DFT results

At the r²SCAN+rVV10 level, SiH3Me adsorbed on bare Cu(111) (1.14 intact molecules per nm²) shows a length of the shortest adsorbate-to-surface Si-Cu bond of 2.36 Å, a length of the shortest adsorbate-to-surface H-Cu bond of 1.60 Å, a largest change in Si-H bond length on adsorption of 0.219 Å, a largest change in Si-C bond length on adsorption of 0.007 Å and a largest change in C-H bond length on adsorption of 0.002 Å.